Calculated properties

[r²SCAN] dititanium nitride (P42/mnm), H diffusing interstitially, at the highest saddle for diffusion along [001], H next to 6 Ti (remark: rough, from a coarse k-mesh): relaxation volume = 0.4 Å³
[r²SCAN] Ru2Si (Pnma), O interstitial: relaxation volume (192-site supercell) = 9.3 Å³, distance from the defect atom to the nearest Si atom = 1.68 Å, Bader charge of the O defect atom = -1.34 e
[r²SCAN] β-trisilicon tetranitride, N-site O adjacent to Si-site P, in its lowest form at each charge (remark: the pair may not be bound; not checked against measurements): relaxation volume (charge +2, Fermi level at the valence band top) = -2.9 Å³, relaxation volume (charge +2, Fermi level at the conduction band bottom) = 1.7 Å³, slope of the formation energy with tensile biaxial strain in the (001) plane (charge +2, Fermi level at the valence band top) = 49 meV/%, slope of the formation energy with tensile strain under uniaxial stress along [100] (charge +2, Fermi level at the valence band top, minimum over orientations) = 1 meV/%, slope of the formation energy with tensile strain under uniaxial stress along [100] (charge +2, Fermi level at the valence band top, maximum over orientations) = 22 meV/%
[HSE] aluminium nitride, Al-site La adjacent to an Al monovacancy, in the lowest form on its migration path (remark: not checked against measurements): relaxation volume (charge -3, Fermi level at the valence band top) = 20.0 Å³, relaxation volume (charge -3, Fermi level at the conduction band bottom) = -1.0 Å³
[r²SCAN] wolfram, substitutional Si (remark: the same calculation in PBEsol missed its lab check): relaxation volume = -3.2 Å³, slope of the formation energy with tensile biaxial strain in the (110) plane = 77 meV/%, slope of the formation energy with tensile strain under uniaxial stress along [100] = 30 meV/%
[r²SCAN] nickel monosilicide (Pnma), Ni-site In: relaxation volume (192-site supercell) = 15.7 Å³, distance from the defect atom to the nearest Si atom = 2.52 Å, Bader charge of the In defect atom = 0.38 e
[r²SCAN] bixbyite In2O3 (Ia-3), Hf on In's site, in its lowest form at each charge (remark: not checked against measurements): relaxation volume (charge +1, Fermi level at the valence band top) = -1.1 Å³, relaxation volume (charge +1, Fermi level at the conduction band bottom) = 4.3 Å³, slope of the formation energy with tensile biaxial strain in the (001) plane (charge +1, Fermi level at the valence band top, minimum over orientations) = 7 meV/%, slope of the formation energy with tensile biaxial strain in the (001) plane (charge +1, Fermi level at the valence band top, maximum over orientations) = 17 meV/%, slope of the formation energy with tensile strain under uniaxial stress along [110] (charge +1, Fermi level at the valence band top, minimum over orientations) = 0 meV/%, slope of the formation energy with tensile strain under uniaxial stress along [110] (charge +1, Fermi level at the valence band top, maximum over orientations) = 9 meV/%
[r²SCAN] metallic silver (Fm-3m), substitutional Ti (remark: it's magnetic in only some functionals): relaxation volume (216-site supercell) = 0.7 Å³, distance from the defect atom to the nearest Ag atom = 2.90 Å, Bader charge of the Ti defect atom = 1.30 e, local magnetic moment of the Ti defect atom along the cell's = 1.43 μB